DFT results

Pd4Au2Ag in P1, neutral Au vacancy (next to 2 Ag, 2 Au and 8 Pd), 28-atom cell
functional: r2SCAN
average nearest-neighbor outward relaxation at the defect site: -0.044 Å
largest host-atom relaxation distance: 0.091 Å